First-principles data

| Compound | Space group | Functional | Result |
|---|---|---|---|
| Ti2WPt3 | P3m1 | PBEsol | DOS spin polarization near EF 0.15 %; maximum atom-resolved spin moment 0.214 μB |
| Hf2Zr2O | P4/mmm | HSE06 | electronic density of states near the Fermi level (within about 0.2 eV) 0.496 states/eV per atom |